Relaxed structures from a DFT study of a neutral N atom on Si's site in clean Si(001)-2×1, calculated in a cell of four dimers

They can include metastable forms and reference structures, such as a clean host or a free molecule. Learned potentials proposed many of the starting structures, and made any amorphous part.

A slab (H16NSi111, net moment 1 μB), relaxed in r2SCAN+rVV10 with the first 32 atoms held:
128
Lattice="10.8716 0 0 0 10.8716 0 0 0 32.5" pbc="T T F"
H 3.276 0.558 6
H 8.711 0.558 6
H 4.878 2.16 6
H 10.314 2.16 6
H 0.558 3.276 6
H 5.994 3.276 6
H 2.16 4.878 6
H 7.596 4.878 6
H 3.276 5.994 6
H 8.711 5.994 6
H 4.878 7.596 6
H 10.314 7.596 6
H 0.558 8.711 6
H 5.994 8.711 6
H 2.16 10.314 6
H 7.596 10.314 6
Si 4.077 1.359 6.968
Si 9.513 1.359 6.968
Si 1.359 4.077 6.968
Si 6.795 4.077 6.968
Si 4.077 6.795 6.968
Si 9.513 6.795 6.968
Si 1.359 9.513 6.968
Si 6.795 9.513 6.968
Si 0 0 8.327
Si 5.436 0 8.327
Si 2.718 2.718 8.327
Si 8.154 2.718 8.327
Si 0 5.436 8.327
Si 5.436 5.436 8.327
Si 2.718 8.154 8.327
Si 8.154 8.154 8.327
Si 1.359 1.359 9.679
Si 6.794 1.359 9.689
Si 4.077 4.077 9.687
Si 9.513 4.076 9.68
Si 1.359 6.794 9.689
Si 6.795 6.795 9.678
Si 4.076 9.513 9.68
Si 9.513 9.513 9.688
Si 2.717 0 11.034
Si 8.154 -0.001 11.049
Si 0 2.717 11.034
Si 5.435 2.719 11.05
Si 2.719 5.435 11.05
Si 8.153 5.437 11.032
Si -0.001 8.154 11.049
Si 5.437 8.153 11.032
Si 4.069 1.353 12.4
Si 9.519 1.365 12.4
Si 1.353 4.069 12.4
Si 6.8 4.088 12.399
Si 4.087 6.8 12.399
Si 9.505 6.789 12.399
Si 1.365 9.519 12.4
Si 6.789 9.505 12.399
Si 0.007 0.007 13.762
Si 2.706 2.706 13.761
Si 8.163 2.732 13.753
Si 5.448 5.448 13.765
Si 10.863 5.428 13.755
Si 8.141 8.141 13.76
Si 2.732 8.163 13.753
Si 5.428 10.863 13.755
Si 6.796 1.364 15.08
Si 4.076 4.076 15.088
Si 9.512 4.079 15.141
Si 1.364 6.796 15.08
Si 4.079 9.512 15.141
Si 9.508 9.508 15.09
Si 1.355 1.355 15.15
Si 6.797 6.797 15.16
Si 8.151 0.007 16.429
Si 5.435 2.715 16.431
Si 2.715 5.435 16.431
Si 0.007 8.151 16.429
Si 10.863 2.719 16.514
Si 8.163 5.433 16.525
Si 5.433 8.163 16.525
Si 2.719 10.863 16.514
Si 9.479 1.326 17.836
Si 4.102 1.385 17.828
Si 6.767 4.037 17.83
Si 1.385 4.102 17.828
Si 4.037 6.767 17.83
Si 9.57 6.819 17.838
Si 1.326 9.479 17.836
Si 6.819 9.57 17.838
Si 5.463 0.062 19.216
Si 2.748 2.749 19.179
Si 8.097 2.656 19.201
Si 5.395 5.395 19.168
Si 0.062 5.463 19.216
Si 2.656 8.097 19.201
Si 8.23 8.23 19.152
Si 10.846 10.846 19.196
Si 6.824 6.824 20.337
Si 9.528 4.032 20.421
Si 4.032 9.528 20.421
Si 1.366 1.366 20.457
Si 4.065 4.065 20.631
Si 6.772 1.377 20.722
Si 1.376 6.772 20.722
Si 9.532 9.532 20.664
Si 8.145 5.425 21.644
Si 5.425 8.145 21.644
Si 10.861 2.701 21.802
Si 2.701 10.861 21.802
Si 5.396 2.781 22.112
Si 2.781 5.396 22.112
Si 10.859 8.159 22.083
Si 8.159 10.859 22.083
Si 6.76 4.426 23.224
Si 9.35 6.703 23.233
Si 4.426 6.76 23.224
Si 6.703 9.35 23.233
Si 3.904 1.358 23.345
Si 1.358 3.904 23.345
Si 9.456 1.539 23.35
Si 1.539 9.456 23.35
N 5.992 5.992 23.777
Si 10.151 4.695 24.038
Si 4.695 10.151 24.038
Si 0.667 0.667 24.106
Si 7.225 7.225 24.2
Si 8.426 3.308 24.64
Si 3.308 8.426 24.641
Si 2.237 2.237 24.78

A slab (H16NSi111), relaxed in r2SCAN+rVV10 with the first 32 atoms held:
128
Lattice="10.8716 0 0 0 10.8716 0 0 0 32.5" pbc="T T F"
H 3.276 0.558 6
H 8.711 0.558 6
H 4.878 2.16 6
H 10.314 2.16 6
H 0.558 3.276 6
H 5.994 3.276 6
H 2.16 4.878 6
H 7.596 4.878 6
H 3.276 5.994 6
H 8.711 5.994 6
H 4.878 7.596 6
H 10.314 7.596 6
H 0.558 8.711 6
H 5.994 8.711 6
H 2.16 10.314 6
H 7.596 10.314 6
Si 4.077 1.359 6.968
Si 9.513 1.359 6.968
Si 1.359 4.077 6.968
Si 6.795 4.077 6.968
Si 4.077 6.795 6.968
Si 9.513 6.795 6.968
Si 1.359 9.513 6.968
Si 6.795 9.513 6.968
Si 0 0 8.327
Si 5.436 0 8.327
Si 2.718 2.718 8.327
Si 8.154 2.718 8.327
Si 0 5.436 8.327
Si 5.436 5.436 8.327
Si 2.718 8.154 8.327
Si 8.154 8.154 8.327
Si 1.359 1.359 9.68
Si 6.795 1.359 9.689
Si 4.077 4.077 9.687
Si 9.513 4.077 9.679
Si 1.359 6.795 9.689
Si 6.795 6.795 9.679
Si 4.077 9.513 9.679
Si 9.513 9.513 9.688
Si 2.718 0 11.034
Si 8.154 0 11.05
Si 0 2.718 11.034
Si 5.435 2.719 11.05
Si 2.719 5.435 11.05
Si 8.154 5.436 11.032
Si 0 8.154 11.05
Si 5.436 8.154 11.032
Si 4.07 1.353 12.399
Si 9.518 1.365 12.4
Si 1.353 4.07 12.399
Si 6.801 4.086 12.399
Si 4.086 6.801 12.399
Si 9.505 6.788 12.399
Si 1.365 9.518 12.4
Si 6.788 9.505 12.399
Si 0.011 0.011 13.759
Si 2.71 2.71 13.759
Si 8.159 2.727 13.757
Si 10.86 5.424 13.756
Si 5.452 5.452 13.761
Si 8.144 8.144 13.759
Si 2.727 8.159 13.757
Si 5.424 10.86 13.756
Si 1.36 1.36 15.147
Si 6.791 1.357 15.086
Si 4.082 4.082 15.083
Si 9.51 4.074 15.142
Si 1.357 6.791 15.086
Si 4.074 9.51 15.142
Si 9.513 9.513 15.086
Si 6.8 6.8 15.158
Si 8.154 0.001 16.431
Si 5.433 2.719 16.431
Si 2.719 5.433 16.431
Si 0.001 8.154 16.431
Si 10.866 2.717 16.515
Si 8.164 5.434 16.523
Si 5.434 8.164 16.523
Si 2.717 10.866 16.515
Si 9.485 1.319 17.835
Si 4.099 1.391 17.828
Si 6.771 4.038 17.829
Si 1.391 4.099 17.828
Si 4.038 6.771 17.83
Si 9.562 6.822 17.84
Si 1.319 9.485 17.835
Si 6.822 9.562 17.84
Si 5.492 0.091 19.203
Si 2.721 2.721 19.191
Si 8.124 2.671 19.193
Si 5.376 5.376 19.166
Si 0.091 5.492 19.203
Si 2.671 8.124 19.193
Si 8.199 8.199 19.173
Si 10.819 10.819 19.209
Si 9.576 4.047 20.391
Si 6.786 6.786 20.369
Si 4.047 9.576 20.391
Si 1.333 1.333 20.48
Si 4.045 4.045 20.627
Si 6.811 1.401 20.719
Si 1.401 6.811 20.719
Si 9.497 9.497 20.68
Si 8.197 5.415 21.635
Si 5.415 8.198 21.635
Si 10.864 2.714 21.805
Si 2.714 10.865 21.805
Si 5.4 2.777 22.094
Si 2.777 5.4 22.094
Si 10.852 8.147 22.101
Si 8.148 10.852 22.101
Si 6.738 4.442 23.209
Si 4.442 6.738 23.209
Si 4.068 1.216 23.329
Si 9.591 1.422 23.341
Si 1.215 4.068 23.329
Si 9.456 6.579 23.272
Si 6.579 9.456 23.272
Si 1.423 9.591 23.34
N 6.051 6.051 23.763
Si 7.309 7.309 23.796
Si 2.011 2.011 24.043
Si 8.747 3.516 24.076
Si 3.517 8.747 24.075
Si 0.448 0.447 24.728
Si 10.404 4.999 24.767
Si 5 10.405 24.767

A slab (H16NSi111), relaxed in r2SCAN+rVV10 with the first 32 atoms held:
128
Lattice="10.8716 0 0 0 10.8716 0 0 0 32.5" pbc="T T F"
H 3.276 0.558 6
H 8.711 0.558 6
H 4.878 2.16 6
H 10.314 2.16 6
H 0.558 3.276 6
H 5.994 3.276 6
H 2.16 4.878 6
H 7.596 4.878 6
H 3.276 5.994 6
H 8.711 5.994 6
H 4.878 7.596 6
H 10.314 7.596 6
H 0.558 8.711 6
H 5.994 8.711 6
H 2.16 10.314 6
H 7.596 10.314 6
Si 4.077 1.359 6.968
Si 9.513 1.359 6.968
Si 1.359 4.077 6.968
Si 6.795 4.077 6.968
Si 4.077 6.795 6.968
Si 9.513 6.795 6.968
Si 1.359 9.513 6.968
Si 6.795 9.513 6.968
Si 0 0 8.327
Si 5.436 0 8.327
Si 2.718 2.718 8.327
Si 8.154 2.718 8.327
Si 0 5.436 8.327
Si 5.436 5.436 8.327
Si 2.718 8.154 8.327
Si 8.154 8.154 8.327
Si 1.359 1.358 9.68
Si 6.795 1.36 9.687
Si 4.078 4.077 9.688
Si 9.511 4.077 9.681
Si 1.359 6.796 9.687
Si 6.794 6.793 9.68
Si 4.076 9.513 9.68
Si 9.514 9.512 9.687
Si 2.718 0.001 11.037
Si 8.154 -0.001 11.046
Si 5.439 2.721 11.049
Si 10.87 2.717 11.034
Si 2.718 5.437 11.046
Si 8.15 5.433 11.037
Si 0.001 8.155 11.048
Si 5.435 8.153 11.034
Si 4.074 1.357 12.397
Si 9.518 1.362 12.399
Si 1.353 4.072 12.395
Si 6.801 4.081 12.411
Si 4.081 6.801 12.399
Si 9.505 6.789 12.395
Si 1.365 9.518 12.404
Si 6.79 9.506 12.395
Si 0.01 0.012 13.761
Si 2.714 2.717 13.754
Si 8.164 2.716 13.767
Si 10.857 5.423 13.751
Si 5.44 5.45 13.765
Si 8.147 8.148 13.754
Si 2.725 8.158 13.763
Si 5.428 10.862 13.751
Si 6.792 1.346 15.098
Si 1.369 1.367 15.137
Si 4.069 4.085 15.1
Si 9.52 4.069 15.144
Si 1.347 6.787 15.086
Si 6.797 6.803 15.14
Si 4.08 9.517 15.137
Si 9.512 9.514 15.091
Si 5.429 2.712 16.433
Si 10.866 8.149 16.435
Si 2.722 0.005 16.504
Si 0.026 2.725 16.518
Si 2.696 5.439 16.45
Si 8.148 5.426 16.497
Si 5.444 8.172 16.51
Si 8.158 10.862 16.452
Si 9.51 1.333 17.818
Si 4.101 1.388 17.838
Si 6.761 4.043 17.82
Si 4.034 6.797 17.807
Si 9.532 6.803 17.818
Si 1.334 9.489 17.815
Si 1.395 4.101 17.883
Si 6.826 9.538 17.866
Si 5.347 5.388 19.136
Si 5.484 0.074 19.209
Si 2.774 2.734 19.243
Si 8.145 2.689 19.161
Si 0.025 5.494 19.212
Si 8.182 8.132 19.197
Si 2.698 8.158 19.185
Si 10.837 10.818 19.179
Si 6.706 6.758 20.409
Si 1.352 1.326 20.459
Si 9.484 4.091 20.464
Si 4.076 9.571 20.455
Si 1.384 6.825 20.629
Si 9.516 9.466 20.616
Si 6.854 1.395 20.655
Si 4.108 4.098 20.694
Si 5.389 8.143 21.742
Si 2.781 0.081 21.826
Si 10.834 2.69 21.754
Si 8.001 5.389 21.766
Si 2.674 5.441 22.044
Si 0.039 8.176 22.024
Si 8.152 10.798 21.998
Si 5.705 2.935 22.071
N 7.027 4.138 22.852
Si 9.482 6.657 23.201
Si 9.582 1.309 23.255
Si 4.211 1.366 23.346
Si 1.144 4.065 23.269
Si 4.264 6.705 23.262
Si 6.637 9.46 23.255
Si 1.417 9.672 23.327
Si 8.648 3.436 23.495
Si 7.441 7.376 23.909
Si 2.063 2.058 23.985
Si 3.502 8.813 23.987
Si 6.095 5.429 24.332
Si 10.157 4.868 24.599
Si 0.461 0.513 24.744
Si 5.034 10.432 24.713

A slab (H16NSi111), relaxed in r2SCAN+rVV10 with the first 32 atoms held:
128
Lattice="10.8716 0 0 0 10.8716 0 0 0 32.5" pbc="T T F"
H 3.276 0.558 6
H 8.711 0.558 6
H 4.878 2.16 6
H 10.314 2.16 6
H 0.558 3.276 6
H 5.994 3.276 6
H 2.16 4.878 6
H 7.596 4.878 6
H 3.276 5.994 6
H 8.711 5.994 6
H 4.878 7.596 6
H 10.314 7.596 6
H 0.558 8.711 6
H 5.994 8.711 6
H 2.16 10.314 6
H 7.596 10.314 6
Si 4.077 1.359 6.968
Si 9.513 1.359 6.968
Si 1.359 4.077 6.968
Si 6.795 4.077 6.968
Si 4.077 6.795 6.968
Si 9.513 6.795 6.968
Si 1.359 9.513 6.968
Si 6.795 9.513 6.968
Si 0 0 8.327
Si 5.436 0 8.327
Si 2.718 2.718 8.327
Si 8.154 2.718 8.327
Si 0 5.436 8.327
Si 5.436 5.436 8.327
Si 2.718 8.154 8.327
Si 8.154 8.154 8.327
Si 1.359 1.359 9.68
Si 6.793 1.36 9.688
Si 4.077 4.077 9.689
Si 9.514 4.077 9.677
Si 1.358 6.796 9.687
Si 6.796 6.793 9.681
Si 4.076 9.513 9.679
Si 9.512 9.513 9.688
Si 2.719 0 11.036
Si 10.87 2.718 11.032
Si 2.716 5.436 11.047
Si 8.16 5.434 11.035
Si 0 8.155 11.05
Si 5.434 8.153 11.033
Si 8.151 10.87 11.047
Si 5.437 2.719 11.053
Si 4.072 1.352 12.403
Si 9.515 1.365 12.395
Si 1.35 4.072 12.398
Si 6.811 4.081 12.402
Si 4.08 6.8 12.397
Si 9.508 6.791 12.402
Si 1.365 9.52 12.402
Si 6.785 9.506 12.399
Si 5.454 5.45 13.748
Si 0.003 0.013 13.753
Si 2.706 2.711 13.755
Si 8.163 2.715 13.767
Si 10.864 5.428 13.761
Si 8.14 8.145 13.758
Si 2.728 8.163 13.759
Si 5.427 10.86 13.764
Si 6.797 1.343 15.108
Si 1.35 1.363 15.138
Si 4.098 4.072 15.068
Si 9.51 4.077 15.142
Si 1.367 6.793 15.092
Si 6.784 6.806 15.149
Si 9.504 9.519 15.083
Si 4.076 9.512 15.151
Si 5.426 2.705 16.439
Si 2.769 5.444 16.415
Si 10.86 8.158 16.418
Si 2.705 0.001 16.505
Si 0.004 2.728 16.514
Si 8.129 5.423 16.502
Si 5.438 8.171 16.54
Si 8.152 10.852 16.468
Si 9.474 1.347 17.836
Si 4.09 1.376 17.838
Si 6.739 4.042 17.839
Si 1.454 4.104 17.787
Si 9.516 6.822 17.789
Si 1.316 9.486 17.816
Si 4.065 6.772 17.857
Si 6.815 9.541 17.904
Si 0.099 5.506 19.058
Si 8.079 2.677 19.201
Si 2.769 2.753 19.209
Si 5.391 5.376 19.234
Si 2.666 8.13 19.179
Si 8.178 8.121 19.226
Si 10.827 10.843 19.174
Si 5.442 0.071 19.25
Si 9.639 4.055 20.243
Si 1.391 1.327 20.437
Si 6.818 6.687 20.541
Si 4.051 9.498 20.467
Si 1.306 6.819 20.61
Si 9.489 9.522 20.612
Si 4.047 4.089 20.722
Si 6.724 1.44 20.758
Si 10.845 2.686 21.672
Si 8.515 5.429 21.696
Si 2.739 0.02 21.814
Si 5.364 8.055 21.762
Si 2.569 5.427 22.024
Si 0.04 8.267 22.013
Si 8.044 10.777 21.996
Si 5.396 2.849 22.277
Si 9.301 1.546 23.105
Si 8.119 3.681 23.269
Si 1.146 3.956 23.271
Si 3.99 6.83 23.265
Si 9.464 6.927 23.259
Si 6.691 9.264 23.284
Si 1.463 9.612 23.323
Si 3.887 1.379 23.402
N 6.338 3.951 23.398
Si 6.04 5.704 23.561
Si 0.527 0.815 24.007
Si 4.665 10.137 24.025
Si 10.026 4.881 24.109
Si 7.505 7.355 24.495
Si 2.119 2.324 24.726
Si 3.119 8.558 24.745

A slab (H16NSi111), relaxed in r2SCAN+rVV10 with the first 32 atoms held:
128
Lattice="10.8716 0 0 0 10.8716 0 0 0 32.5" pbc="T T F"
H 3.276 0.558 6
H 8.711 0.558 6
H 4.878 2.16 6
H 10.314 2.16 6
H 0.558 3.276 6
H 5.994 3.276 6
H 2.16 4.878 6
H 7.596 4.878 6
H 3.276 5.994 6
H 8.711 5.994 6
H 4.878 7.596 6
H 10.314 7.596 6
H 0.558 8.711 6
H 5.994 8.711 6
H 2.16 10.314 6
H 7.596 10.314 6
Si 4.077 1.359 6.968
Si 9.513 1.359 6.968
Si 1.359 4.077 6.968
Si 6.795 4.077 6.968
Si 4.077 6.795 6.968
Si 9.513 6.795 6.968
Si 1.359 9.513 6.968
Si 6.795 9.513 6.968
Si 0 0 8.327
Si 5.436 0 8.327
Si 2.718 2.718 8.327
Si 8.154 2.718 8.327
Si 0 5.436 8.327
Si 5.436 5.436 8.327
Si 2.718 8.154 8.327
Si 8.154 8.154 8.327
Si 1.359 1.359 9.678
Si 6.792 1.361 9.69
Si 4.079 4.075 9.69
Si 9.512 4.077 9.678
Si 1.358 6.795 9.688
Si 6.795 6.795 9.678
Si 4.076 9.513 9.678
Si 9.513 9.512 9.688
Si 2.717 -0.001 11.033
Si 8.153 0.001 11.046
Si 0 2.718 11.029
Si 2.719 5.435 11.046
Si 8.155 5.437 11.033
Si 5.436 8.154 11.03
Si 5.436 2.718 11.061
Si 0 8.154 11.052
Si 4.065 1.346 12.407
Si 9.519 1.366 12.394
Si 1.352 4.069 12.394
Si 6.807 4.09 12.407
Si 4.084 6.801 12.394
Si 9.506 6.787 12.403
Si 1.366 9.52 12.403
Si 6.788 9.507 12.394
Si 0.004 0.012 13.756
Si 2.696 2.704 13.759
Si 8.176 2.731 13.759
Si 10.868 5.424 13.756
Si 5.444 5.453 13.761
Si 8.138 8.145 13.755
Si 2.734 8.162 13.755
Si 5.428 10.854 13.761
Si 6.797 1.364 15.075
Si 4.075 4.071 15.075
Si 1.366 6.794 15.081
Si 9.506 9.513 15.081
Si 1.341 1.359 15.154
Si 9.531 4.076 15.154
Si 6.788 6.809 15.154
Si 4.084 9.498 15.154
Si 8.146 0.006 16.425
Si 5.436 2.718 16.42
Si 2.726 5.429 16.425
Si 0 8.154 16.415
Si 8.156 5.441 16.496
Si 2.715 10.867 16.496
Si 0 2.718 16.558
Si 5.436 8.154 16.561
Si 4.106 1.382 17.807
Si 6.766 4.054 17.807
Si 9.54 6.828 17.807
Si 1.332 9.48 17.807
Si 9.442 1.324 17.855
Si 1.43 4.112 17.855
Si 4.046 6.721 17.859
Si 6.826 9.587 17.859
Si 5.442 0.081 19.23
Si 8.041 2.683 19.215
Si 2.831 2.753 19.215
Si 5.43 5.355 19.23
Si 0.032 5.472 19.158
Si 2.661 8.091 19.163
Si 8.211 8.217 19.163
Si 10.84 10.836 19.158
Si 1.368 1.376 20.374
Si 9.504 4.06 20.374
Si 6.807 6.832 20.398
Si 4.065 9.476 20.398
Si 1.356 6.761 20.623
Si 9.516 9.546 20.623
Si 6.621 1.503 20.778
Si 4.251 3.933 20.778
Si 2.764 0.048 21.66
Si 0 2.718 21.695
Si 8.108 5.387 21.66
Si 5.436 8.154 21.752
N 5.436 2.718 21.864
Si 8.13 0.023 22.043
Si 2.742 5.413 22.043
Si 0 8.154 22.045
Si 4.163 1.542 22.936
Si 6.709 3.894 22.936
Si 9.56 1.491 23.238
Si 1.312 3.945 23.238
Si 9.323 6.723 23.237
Si 1.549 9.585 23.237
Si 4.014 7.002 23.273
Si 6.858 9.305 23.273
Si 5.994 5.971 23.772
Si 4.878 10.337 23.772
Si 0.817 0.79 23.89
Si 10.055 4.646 23.891
Si 2.493 2.362 24.535
Si 8.38 3.074 24.536
Si 7.588 7.487 24.683
Si 3.284 8.82 24.683

A slab (H16NSi111), relaxed in r2SCAN+rVV10 with the first 32 atoms held:
128
Lattice="10.8716 0 0 0 10.8716 0 0 0 32.5" pbc="T T F"
H 3.276 0.558 6
H 8.711 0.558 6
H 4.878 2.16 6
H 10.314 2.16 6
H 0.558 3.276 6
H 5.994 3.276 6
H 2.16 4.878 6
H 7.596 4.878 6
H 3.276 5.994 6
H 8.711 5.994 6
H 4.878 7.596 6
H 10.314 7.596 6
H 0.558 8.711 6
H 5.994 8.711 6
H 2.16 10.314 6
H 7.596 10.314 6
Si 4.077 1.359 6.968
Si 9.513 1.359 6.968
Si 1.359 4.077 6.968
Si 6.795 4.077 6.968
Si 4.077 6.795 6.968
Si 9.513 6.795 6.968
Si 1.359 9.513 6.968
Si 6.795 9.513 6.968
Si 0 0 8.327
Si 5.436 0 8.327
Si 2.718 2.718 8.327
Si 8.154 2.718 8.327
Si 0 5.436 8.327
Si 5.436 5.436 8.327
Si 2.718 8.154 8.327
Si 8.154 8.154 8.327
Si 1.359 1.358 9.678
Si 6.792 1.361 9.69
Si 4.079 4.074 9.69
Si 9.513 4.077 9.678
Si 1.359 6.795 9.688
Si 6.795 6.794 9.678
Si 4.076 9.513 9.678
Si 9.513 9.512 9.688
Si 2.717 -0.001 11.033
Si 8.153 0.001 11.046
Si 0 2.718 11.03
Si 2.719 5.435 11.046
Si 8.155 5.437 11.033
Si 5.436 8.154 11.029
Si 5.436 2.718 11.061
Si 0 8.154 11.052
Si 4.064 1.347 12.407
Si 9.518 1.366 12.394
Si 1.353 4.07 12.394
Si 6.808 4.089 12.407
Si 4.084 6.801 12.394
Si 9.505 6.788 12.403
Si 1.367 9.52 12.403
Si 6.787 9.506 12.394
Si 0.009 0.016 13.755
Si 2.701 2.71 13.761
Si 8.171 2.726 13.761
Si 10.863 5.42 13.755
Si 5.449 5.458 13.759
Si 2.73 8.157 13.756
Si 8.142 8.15 13.756
Si 5.422 10.849 13.759
Si 6.789 1.357 15.075
Si 4.082 4.079 15.075
Si 1.36 6.788 15.081
Si 9.512 9.52 15.081
Si 1.344 1.366 15.154
Si 9.527 4.07 15.154
Si 6.794 6.813 15.154
Si 4.077 9.494 15.154
Si 8.147 0.008 16.425
Si 5.436 2.718 16.42
Si 2.724 5.428 16.425
Si 0 8.154 16.415
Si 8.159 5.438 16.496
Si 2.713 10.869 16.496
Si 0 2.718 16.561
Si 5.436 8.154 16.558
Si 4.1 1.388 17.807
Si 6.772 4.048 17.807
Si 9.545 6.822 17.808
Si 1.326 9.486 17.808
Si 9.439 1.328 17.859
Si 1.433 4.108 17.859
Si 4.042 6.724 17.855
Si 6.83 9.583 17.855
Si 5.471 0.113 19.215
Si 2.799 2.724 19.23
Si 8.073 2.712 19.23
Si 5.401 5.323 19.215
Si 0.063 5.493 19.163
Si 2.682 8.122 19.157
Si 8.19 8.186 19.158
Si 10.809 10.815 19.163
Si 1.322 1.347 20.398
Si 9.55 4.089 20.398
Si 6.777 6.786 20.374
Si 4.094 9.522 20.374
Si 1.393 6.798 20.623
Si 9.479 9.509 20.623
Si 6.651 1.533 20.778
Si 4.221 3.903 20.778
Si 2.766 0.046 21.66
Si 8.105 5.39 21.66
Si 5.436 8.154 21.695
Si 0 2.718 21.752
N 5.436 2.717 21.864
Si 8.131 0.024 22.043
Si 2.742 5.412 22.043
Si 0 8.154 22.045
Si 4.261 1.444 22.935
Si 6.613 3.992 22.936
Si 9.441 6.605 23.236
Si 4.209 6.842 23.238
Si 6.664 9.466 23.239
Si 1.431 9.703 23.236
Si 9.72 1.296 23.273
Si 1.152 4.14 23.273
Si 2.184 2.16 23.772
Si 8.689 3.276 23.773
Si 7.365 7.338 23.891
Si 3.508 8.971 23.889
Si 5.793 5.662 24.535
Si 5.08 10.646 24.536
Si 0.668 0.566 24.683
Si 10.206 4.871 24.683

A slab (H16NSi111, net moment 1 μB), relaxed in r2SCAN+rVV10 with the first 32 atoms held:
128
Lattice="10.8716 0 0 0 10.8716 0 0 0 32.5" pbc="T T F"
H 3.276 0.558 6
H 8.711 0.558 6
H 4.878 2.16 6
H 10.314 2.16 6
H 0.558 3.276 6
H 5.994 3.276 6
H 2.16 4.878 6
H 7.596 4.878 6
H 3.276 5.994 6
H 8.711 5.994 6
H 4.878 7.596 6
H 10.314 7.596 6
H 0.558 8.711 6
H 5.994 8.711 6
H 2.16 10.314 6
H 7.596 10.314 6
Si 4.077 1.359 6.968
Si 9.513 1.359 6.968
Si 1.359 4.077 6.968
Si 6.795 4.077 6.968
Si 4.077 6.795 6.968
Si 9.513 6.795 6.968
Si 1.359 9.513 6.968
Si 6.795 9.513 6.968
Si 0 0 8.327
Si 5.436 0 8.327
Si 2.718 2.718 8.327
Si 8.154 2.718 8.327
Si 0 5.436 8.327
Si 5.436 5.436 8.327
Si 2.718 8.154 8.327
Si 8.154 8.154 8.327
Si 1.359 1.359 9.679
Si 6.792 1.361 9.689
Si 4.078 4.074 9.689
Si 9.512 4.078 9.679
Si 1.359 6.795 9.688
Si 6.796 6.795 9.68
Si 4.077 9.512 9.678
Si 9.513 9.513 9.688
Si 8.153 0.003 11.046
Si 0 2.719 11.031
Si 2.721 5.435 11.046
Si 8.155 5.437 11.036
Si 5.438 8.154 11.032
Si 2.716 10.869 11.031
Si 5.431 2.714 11.058
Si 0 8.154 11.051
Si 4.062 1.342 12.408
Si 9.518 1.369 12.396
Si 1.355 4.071 12.395
Si 6.801 4.084 12.401
Si 4.087 6.8 12.396
Si 9.509 6.79 12.404
Si 1.366 9.52 12.401
Si 6.789 9.51 12.396
Si 0.004 0.011 13.754
Si 2.693 2.701 13.76
Si 8.167 2.733 13.758
Si 0.003 5.429 13.758
Si 5.446 5.446 13.761
Si 2.735 8.163 13.753
Si 8.142 8.151 13.757
Si 5.425 10.852 13.764
Si 6.791 1.364 15.08
Si 4.073 4.066 15.075
Si 9.522 4.086 15.143
Si 1.374 6.799 15.087
Si 6.798 6.802 15.146
Si 9.51 9.519 15.088
Si 1.333 1.36 15.155
Si 4.085 9.49 15.157
Si 8.14 0.005 16.43
Si 5.44 2.726 16.428
Si 2.724 5.421 16.428
Si 0.009 8.161 16.423
Si 10.838 2.717 16.542
Si 8.18 5.463 16.507
Si 2.717 10.869 16.49
Si 5.438 8.123 16.55
Si 4.101 1.381 17.802
Si 1.381 4.113 17.827
Si 6.787 4.076 17.8
Si 9.566 6.847 17.845
Si 1.339 9.488 17.814
Si 6.834 9.542 17.84
Si 9.408 1.347 17.867
Si 4.07 6.685 17.869
Si 2.674 8.064 19.14
Si 10.816 10.851 19.143
Si 5.467 0.045 19.174
Si 8.008 2.709 19.25
Si 2.778 2.774 19.156
Si 0.043 5.474 19.203
Si 8.228 8.229 19.207
Si 5.46 5.326 19.268
Si 1.333 1.399 20.347
Si 4.077 9.458 20.346
Si 9.471 4.096 20.433
Si 6.844 6.823 20.454
Si 6.505 1.52 20.735
Si 4.254 3.814 20.717
Si 1.424 6.757 20.656
Si 9.517 9.612 20.668
N 5.13 2.431 21.553
Si 2.703 10.861 21.579
Si 0.035 2.78 21.72
Si 8.221 5.509 21.817
Si 5.495 8.232 21.753
Si 2.911 5.413 22.038
Si 0.07 8.207 22.046
Si 8.134 0.195 22.061
Si 4.111 1.475 22.727
Si 1.433 4.004 23.201
Si 1.606 9.572 23.229
Si 9.612 1.617 23.335
Si 9.463 6.867 23.332
Si 4.215 7.002 23.311
Si 6.935 9.442 23.279
Si 7.221 4.226 23.558
Si 4.886 10.349 23.763
Si 0.867 0.79 23.887
Si 10.292 4.814 24.101
Si 6.285 6.261 24.138
Si 2.568 2.325 24.397
Si 3.341 8.806 24.66
Si 7.85 7.867 24.787
Si 8.821 3.204 24.956
